DFT results

Q: What does HSE06 give for the (221) face of BiMg2VO6 (Cmcm, no. 63) (terminated by half a layer of O, with half a layer of O and O beneath, from the bulk band edges)?
A: The electron affinity is 3.25 eV.

Q: What does HSE06 give for interstitial Ti in baddeleyite-type TiO2 (P21/c) (remark: further charges may be stable)?
A: The E(+1/0) - E_VBM is 3.75 eV and the E_CBM - E(+1/0) is 0.09 eV.